DFT results

## Au single adatom on wurtzite-structure ZnO (10-10), no adsorbates
r2SCAN+rVV10 results
remark: this method missed its lab check on barriers
hopping barrier along the easiest diffusion direction: 0.272 eV
activation energy for adatom hopping in the second easiest direction: 0.588 eV

## gas-phase ligand exchange Ta((CH3)3CN)(N(CH3)2)3 + SiH2Cl2 → Ta((CH3)3CN)(N(CH3)2)2Cl + SiH2ClN(CH3)2
r2SCAN-D4//ωB97X-D3(BJ) results
remark: not checked against measurements
singlet TS enthalpy at 298 K with respect to the isolated reactants (step 2 of 2): -4.5 kJ mol⁻¹

## C diffusion toward the bulk at the Al-terminated Al3Ta(110) surface, 1.4 C/nm², most stable site at depth ≤ 2.15 Å → most stable site at 2.15–5 Å depth
RPBE + harmonic transition-state theory on rescaled rev-vdW-DF2 geometries and vibrations results
remark: not checked against measurements; a whole plane shifted sideways, so it may depend on the slab's size; a lower route may have been missed
log10 k (k in s⁻¹) at 200 °C: -13.3
log10 k (k in s⁻¹) at 300 °C: -8.7
log10 k (k in s⁻¹) at 400 °C: -5.4

## (2×1)-reconstructed Si0.5Ge0.5(100) surface with each dimer atom terminated by one hydrogen atom, etch step (*Ge)(*Si)Si(OH)2 + H2O(g) + H2O(g) → (*Si)Si(OH)3 + *GeH + H2O(g) (H2O breaking the Si-Ge back bond, with a second H2O as the proton's relay; once the site has reacted with 1 H2O), at the Si whose 2.40 Å bond ruptures, initially bound to O at 1.64 and 1.65 Å, Si at 2.36 Å and Ge at 2.40 Å, lateral cell area 1.22 nm²
RPBE//r2SCAN+rVV10 results
remark: r2SCAN+rVV10 missed its lab check on barriers; one random arrangement of the alloy
energy barrier from the adsorbed reactants to the transition state: 1.64 eV
relative TS energy (separated reactants = 0): 1.17 eV
E(TS) − E(adsorbed products): 1.20 eV